First-principles data

Within r2SCAN+rVV10, CsBe₄As₃ in #123 is found to have a shear modulus of 40 GPa and a Young's modulus of 95 GPa.
Within r2SCAN, Ho₂Ge₂O₇ pyrochlore (remark: 4f moments left out) is found to have a net moment of 0.00 μB/atom.
the (0 1 0) Mg₂MnN₂ surface in #12 was studied in r2SCAN+rVV10, where its surface energy equals 1.15 J/m2.
Within r2SCAN, LuPt in Pm-3m is found to have a volume of 19.7 Å³/atom.
Within r2SCAN, NbNiP in #62 is found to have a bulk modulus of 234 GPa.
Pb5Cd3S8 in R-3m was studied in r2SCAN+rVV10, where its energy of formation equals -0.67 eV/atom.
La₃Ga₃Mo₂O₁₂ in #1 was studied in r2SCAN, where its shear modulus equals 49 GPa and its Young's modulus equals 129 GPa.
Fe₈Al₂Si in #12 was studied in r2SCAN, where its shear modulus equals 55 GPa and its Young's modulus equals 147 GPa.
BaSrAlTaO₆ in #129 was studied in r2SCAN, where its energy of formation equals -3.33 eV/atom.
Within r2SCAN, Li₆ThZr₂N₆ in #162 is found to have a volume of 11.1 Å³/atom.
Within the study of adsorption in HSE06 (starting from r2SCAN's structures), the (0 0 1) Ta₈W₇Au₆ surface in #12 is found to have an adsorption energy of H by HSE06 of 0.00 eV.
Within r2SCAN+rVV10, K₂SiAs₂ in #72 is found to have an energy of formation of -0.58 eV/atom.
Within LDA, Pd4Te in P-421c is found to have a volume of 16.2 Å³/atom.
Within r2SCAN+U, LiCuO₂ in #2 is found to have a shear modulus of 51 GPa and a Young's modulus of 129 GPa.
the (2 1 1) Ba₄GeP₄ surface in #218 was studied in r2SCAN+rVV10, where its surface energy equals 0.84 J/m2.
SiS₂F₁₂ in #148 was studied in r2SCAN+rVV10, where its bulk modulus equals 16 GPa.
Within the study of doping limits (r2SCAN+rVV10, against HSE06's band edges), In₄TeSe₃ in #166 is found to have a p-type doping limit above the valence-band top of -0.35 eV.
Co4GaGeAs2 in Pm was studied in r2SCAN+rVV10, where its bulk modulus equals 159 GPa.
Within r2SCAN, ZnBeS₂ in #8 is found to have a bulk modulus of 87 GPa.
NaCu₃O₄ in #47 was studied in r2SCAN, where its shear modulus equals 33 GPa and its Young's modulus equals 89 GPa.
Within r2SCAN, Gd₂Th₂UO₁₀ in #12 is found to have a bulk modulus of 195 GPa.
Within r2SCAN+rVV10, VO₂(OH)·H₂O in #7 is found to have a bulk modulus of 50 GPa.
The (10-16) surface of Mn2CoAs3 in P63/mmc was studied in r2SCAN, where its work function equals 4.62 eV.
Cu2B2O3I2 in C2 was studied in r2SCAN, where its density equals 4.41 g/cm³, its energy above competing phases equals 40 meV/atom and its cohesive energy equals 4.94 eV/atom.